Computed values

r2SCAN predicts that the AgCuAl (100) surface [I4mm] (7.9 Å film) (remark: doubtful) has a density of states within about 0.2 eV of the Fermi energy of 0.278 states/eV per atom.